Calculated properties

With HSE, we obtain for CaO3Po in R-3 a calculated E_gap of 3.8 eV.
Calculations on a (132)-oriented surface of Co2CuInSn2Ta2Ti in Imm2 (nonmagnetic calculation) with r²SCAN (remark: may be polar) yield a γ_surf of 2.2 J/m².
Calculations on a (110)-oriented surface of CTaW in P4/nmm (slab: large) with RPBE yield a RPBE ΔE_ads(*H) of -0.85 eV.
Calculations on interstitial H in Cd3BeTe4 in Pmn21 with the study of a defect (r²SCAN+rVV10, against HSE06's band edges) yield a defect formation energy (DFE) with E_F at the center of the band gap, under defect-favoring growth conditions of 1.79 eV.